Simulation summary

At the r2SCAN+SOC level, orthorhombic SrPdIn4 in Cmcm (r2SCAN structure, axes a < c < b) shows a ρ₀λ product along a (constant mean free path approximation) of 13.1 ×10⁻¹⁶ Ω m², a b-axis ρ₀λ figure of merit in the constant-mean-free-path approximation of 22.3 ×10⁻¹⁶ Ω m², a (ρ₀λ)_c, constant mean free path of 19.4 ×10⁻¹⁶ Ω m² and a ρλ product (constant mean free path, from the direction-averaged conductivity) of 17.4 ×10⁻¹⁶ Ω m². According to r2SCAN+rVV10//rev-vdW-DF2, gamma-brass (Cu5Zn8) (remark: not checked against measurements) has a temperature-dependent free energy of formation evaluated at 200 °C in the harmonic approximation of -0.123 eV per atom, a temperature-dependent free energy of formation evaluated at 300 °C in the harmonic approximation of -0.121 eV per atom and a temperature-dependent free energy of formation evaluated at 400 °C in the harmonic approximation of -0.120 eV per atom. At the LAK on r2SCAN geometries level, an In atom (bonded to 5 O and 1 H; to 5 O without the defect; 2.44 Å from the defect) at interstitial H (charge -1; as H on metal; nearest metals Zn at 1.7 Å, In at 1.8 Å, In at 2.4 Å, In at 3.1 Å and Zn at 3.6 Å) in amorphous indium gallium zinc oxide with an atomic ratio of In:Ga:Zn = 2:1:2 (remark: such values missed their lab check, which had only other elements; a learned potential made the glass; usually not the lowest form at this charge) shows a ¹¹⁵In quadrupolar coupling constant C_Q of -144 MHz. At the vdW-DF2 level, SiHMe3 adsorbed on Ru(0001), with a full layer of H in fcc hollows (coverage 0.99 per nm², intact) (remark: not checked against measurements) shows an E_slab+ads − E_slab − E_ads,free of -0.32 eV. At the r2SCAN+rVV10 level, a single GeSe sheet adopting the SnS crystal structure (at -2% biaxial strain, uniform polarization reversal at fixed lattice) (remark: not checked against measurements; the gap closes away from the polar form, so it's sensitive to the k-mesh) shows an energy barrier for polarization reversal of 341.16 meV per 4-atom cell. According to PBEsol on rescaled r2SCAN geometries, a free-standing 0.63 nm thick (100) film of Mo in Im-3m (4 atomic layers, with 10.1 H atoms/nm² adsorbed in an ordered layer on the top face, 300 K, current along [011]) (remark: not checked against measurements) has a Sharvin conductance per unit width of 8.48 G₀/nm, a ballistic conductance per unit area of 1.05 ×10¹⁵ S/m², a Sharvin conductance per unit area relative to the bulk value of 0.851 and an electrical conductivity normalized to the bulk value for the same constant relaxation time of 0.434. According to r2SCAN+rVV10, the reaction BH3(g) → BH2* + H* (dissociative adsorption) at the two atoms of the upper terrace's last dimer (bare Si and bare Si) on clean silicon (001) 2×1 surface with SB steps of the rebonded type (4.73 nm² cell) (remark: this method missed its lab check on barriers; the steps were kept buckled, though a level form with spins is lower in some methods) has a barrier height referenced to the adsorbed state of 0.10 eV, a TS energy vs. separated reactants of -2.03 eV and a reverse barrier of 0.02 eV. At the ωB97M-V/SMD//B3LYP-D4 level, the first transition state in the aqueous cleavage of the Si-O bond of C8H24O4Si4 (SMILES C[Si]1(C)O[Si](C)(C)O[Si:1](C)(C)[O:2][Si](C)(C)O1, between its mapped atoms) by OH⁻ (3 further explicit waters, etchant at 1 mol/L, associative path; at this point: Si-O forms) shows a Wiberg bond index of the Si–O bond to the leaving group of 0.61, an IAO net charge q(Si) of the central atom of 1.65 e, a charge of the departing O atom in the intrinsic atomic orbital basis of -1.02 e and a Wiberg bond index of the forming Si–O bond of 0.21. At the r2SCAN+rVV10 level, Co(CO)3(NO)/H/Si0.5Ge0.5(100)-(2×1) with 1 ML H, i.e. one H per surface dimer atom (coverage 0.82 per nm², intact) (remark: not checked against measurements; one random arrangement of the alloy) shows an E_slab+ads − E_slab − E_ads,free of -0.34 eV. At the PBE0-D3(BJ) on r2SCAN+rVV10 geometries level, the reaction Si-C + H2O → Si-OH + H-C of one molecule with one Si-C bond in hydrogenated a-SiC containing 42 atom % H (Si40C44H60 supercell) (at one 1.9 Å bond picked as typical, with the attacked Si bonded to 4 C, and the leaving C to 2 H and 2 Si at angles of 106°, 108° and 109° to the bond) (remark: the glass is a bond-switching model) shows a calculated E_LUMO − E_HOMO at Γ for the starting cell without the molecule of 4.47 eV, a calculated cell bandgap at the Γ point with the molecule adjacent, prior to reaction of 4.45 eV, a calculated E_g (Γ point, TS) of 4.46 eV and a calculated E_g(Γ) of the product cell of 4.46 eV. At the PBE0-D3(BJ)//ωB97X-D3(BJ) level, the gas-phase oxidative addition Rh(CH2CHCH2)(CO)2 + H2 → RhH2(CH2CHCH2)(CO)2 (remark: the same calculation in ωB97M-V missed its lab check on activation energies) shows a TS enthalpy at 298 K relative to separated reactants (singlet pathway, step 1 of 2) of 34.9 kJ mol⁻¹. At the LC-ωPBE-D3(BJ)/SMD//B3LYP-D4 level, Si(GeH3)(SiH3)2-H + OH⁻ (aqueous Si-H cleavage, SiGe cluster model) (3 further explicit waters, etchant at 1 mol/L, associative path) (remark: this method missed its lab check; the change with temperature is unreliable) shows a log10 k (Eyring, per bond, k in s⁻¹, 80 °C, 1 M etchant) of -1.7.